Crystal & System & Theory & Remark & Adsorption energy difference from the bare surface (positive if weaker) [eV] \\
\hline
MoI$_{4}$* on Mo$_{3}$Si(110) (Si-terminated) with 7.4 Cl per nm² pre-adsorbed & slab area 1.35 × 10⁻¹⁴ cm² per cell & optB88-vdW//rev-vdW-DF2 & the same calculation in rev-vdW-DF2 missed its lab check on clean surfaces; the layer rearranges into a higher form than its reference, and a lower one may exist; it may split as it lands; it binds differently on the clean surface & 2.71 \\
Al(C$_{2}$H$_{5}$)$_{3}$ adsorbate on the Al-terminated θ-CuAl$_{2}$(001) surface carrying 2.2 hfac nm⁻² & 1.83 nm² cell, hfac: hexafluoroacetylacetonate & r2SCAN+rVV10//rev-vdW-DF2 & the same calculation in rev-vdW-DF2 missed its lab check on clean surfaces; the layer rearranges into a lower form than its reference; the search may have missed a lower arrangement of the layer; the clean surface's cell may differ in width; it binds differently on the clean surface & 0.58 \\
Mo(C$_{6}$H$_{6}$)$_{2}$(ads) on CO-precovered Mo(321) with a CO areal density of 6.6 × 10^14 cm⁻² & slab area 1.67 × 10⁻¹⁴ cm² per cell & r2SCAN+rVV10//rev-vdW-DF2 & the same calculation in rev-vdW-DF2 missed its lab check on clean surfaces; a bond is so stretched that an adsorbate may be little more than its pieces; an adsorbate's ring lies on the surface, and has nearly left its metal & 2.04 \\
CH$_{3}$CHI on the methylcyclopentadienyl-modified Ru(0001) slab (initial MeCp surface density 1.9 per nm²) & slab area 1.59 × 10⁻¹⁴ cm² per cell & RPBE//rev-vdW-DF2 & the same calculation in rev-vdW-DF2 missed its lab check on clean surfaces; an adsorbed state may be short-lived; the clean surface's cell may differ in width & 0.07 \\